Simulation summary

Crystal & Space group & System & Theory & Remark & Surface formation energy [J/m^2] \\
\hline
BaPtAl2 & R3m & (11-20) surface, 10.9 Å film & r2SCAN+rVV10 & - & 1.00 \\
(112̄0) IrCo₂Ni surface & P6̄m2 & 6.5 Å film & HSE03 & doubtful: it includes the strain energy of another functional's geometry & 1.94 \\